{"formula": "Fe2Ge", "sg": "P-62m, #189", "xc": "phonons alone in PBEsol, with the spins held in order, at 300 K", "electron MFP for e-ph scattering ℓ_e-ph(300 K) [nm]": 12.3, "resistivity due to electron-phonon scattering at 300 K [uOhm cm]": 24.55}